Calculated properties

the vanadium indium aluminum carbide V4InAlC2 (space group P-6m2) was studied in r²SCAN, where its ΔE_f equals -0.50 eV per atom. Within r²SCAN, Zr3AuAl3Si2 (space group P-62m) is found to have a ΔE_f of -0.67 eV per atom. Within r2SCAN+U, Na4NiPoO6 (space group P-1) is found to have a ΔE_f of -1.54 eV per atom. Na2ZrSe2S (space group C2/m) was studied in r²SCAN, where its ΔE_f equals -1.60 eV per atom. Within r²SCAN, Y2Pt3Zn5 (space group Cmc21) is found to have a ΔE_f of -0.77 eV per atom. the cesium cobalt oxide Cs2CoO3 (space group Cmce) was studied in r2SCAN+U, where its ΔE_f equals -1.40 eV per atom. Within r²SCAN, the Co-Ru-Ir compound CoRuIr3 (space group C2/m) is found to have a ΔE_f of 0.00 eV per atom. Within r2SCAN+rVV10, GeI6Pb2 (space group R-3m) is found to have a ΔE_f of -0.58 eV per atom. Within r2SCAN+rVV10, the yttrium cobalt iodide Y7CoI12 (space group R-3) is found to have a ΔE_f of -1.41 eV per atom. the Fe-Pd compound FePd5 (space group R32) was studied in r²SCAN, where its ΔE_f equals -0.10 eV per atom. Within r²SCAN, AgZn3 (space group Pmmn) is found to have a ΔE_f of -0.04 eV per atom. Experimentally, AgZn3 (P63/mmc) has a formation enthalpy of -21.8 kJ/mol (298 K). Within r²SCAN, CaYIrAg (space group P4mm) is found to have a ΔE_f of -0.49 eV per atom.